Calculated properties

The etch step *AlF + HF(g) → *AlF-F + H (on 1 O) (HF splitting its H-F bond) on a-Al2O3 (7.2 F/nm²) (at a site with one Al that starts bonded to F at 1.78, O at 1.80, O at 1.88, O at 1.88 and O at 1.88 Å, 1.11 nm² cell) was studied in r2SCAN+rVV10 (remark: a surface atom is also pulled from its site; one patch of a glass that a learned potential made; one site of one small amorphous model; the surface is metastable, as it has a lower form), where its newly formed Al–F bond distance in the product state equals 1.64 angstrom.